Calculated properties

Calculations on HfNi4Ga3 (No. 123) with TM yield a computed band gap of 0.00 eV.
With MVS, we obtain for Pd2TeSe6 (No. 162) a density of states within about 0.2 eV of the Fermi level of 0.436 states/eV per atom.
With PBEsol, we obtain for the neutral Ba vacancy in Ba2Au4GaGe3 (No. 115) (30-atom cell, from the pure elements) a defect formation energy of 3.76 eV.
With HSE06, we obtain for the (001) Ba2TaS2Se2 surface (No. 139) (16.1 Å film) a density of states within about 0.2 eV of the Fermi level of 0.442 states/eV per atom.